First-principles data

At the rev-vdW-DF2 level, TaWCr2P4 (Amm2) (at 9 GPa) shows a density of states within about 0.2 eV of the Fermi level of 0.432 states/eV per atom.
At the r2SCAN meta-GGA level, InPS2 (P-6m2, hexagonal) shows a density of states within about 0.2 eV of the Fermi level of 0.280 states/eV per atom and a mean Fermi velocity of 7.138 10⁵ m/s.